Simulation summary

According to r2SCAN meta-GGA, FeTh8S17 in C2/m, monoclinic has an average volume per atom of 24.1 Å³ per atom.
At the r2SCAN meta-GGA level, SrAu6Zn6 in Immm shows an average volume per atom of 17.1 Å³ per atom.
According to r2SCAN meta-GGA, TlAsO4 (thallic arsenate) in Cmcm, orthorhombic has an average volume per atom of 14.1 Å³ per atom.
At the r2SCAN+rVV10 level, Ba3AsP in Cmmm, orthorhombic shows an average volume per atom of 38.3 Å³ per atom.
At the r2SCAN meta-GGA level, BaRhSiN in P4/nmm, tetragonal shows an average volume per atom of 18.4 Å³ per atom.
At the r2SCAN meta-GGA level, Pu3B2N4 in Immm shows an average volume per atom of 12.5 Å³ per atom.
According to r2SCAN meta-GGA, KLi2Cu2As2 in R-3m, rhombohedral has an average volume per atom of 18.9 Å³ per atom.
According to r2SCAN+rVV10, Rb2Pb2USe6 in C2/m, monoclinic has an average volume per atom of 34.1 Å³ per atom.
According to r2SCAN meta-GGA, HfCo5Al4 in P4/mmm, tetragonal has an average volume per atom of 12.3 Å³ per atom.
At the r2SCAN meta-GGA level, Ti5VIr6 in Immm, orthorhombic shows an average volume per atom of 14.7 Å³ per atom.
According to r2SCAN meta-GGA, BaCeMnN4 in P21/m has an average volume per atom of 16.2 Å³ per atom.
At the r2SCAN+rVV10 level, Cs2TbHoS4 in P-3m1, trigonal shows an average volume per atom of 28.4 Å³ per atom.